Task: estimate the r2SCAN+rVV10 result for C5H6AgNO3 (P21).
Answer: me* at 15° from the (100) plane normal 2.5 m_0, electron m* (∥ b) 2.8 m_0 and effective mass of electrons at an angle of 15° to the crystallographic c axis 3.7 m_0

Q: What does DFT-r2SCAN give for Ba2ZnTeO6 (#166)?
A: The electron effective mass in the ab plane is 0.34 m_0 and the electron effective mass along the c axis is 0.62 m_0.

Task: estimate the r2SCAN+rVV10 result for PuH2Br (#166).
Answer: electron effective mass in the ab plane 16 m_0

Q: What does r2SCAN+U+rVV10 give for Be2MnBr6 (Ibam)?
A: The electron m* (∥ b) is 15 m_0, the electron effective mass along the c axis is 18 m_0 and the electron effective mass along the a axis is 23 m_0.